Computed values

DFT-PBEsol gives the (110) surface of PtFeTi2Sb2 [No. 122] (8.5 Å film) an electron affinity of 4.18 eV.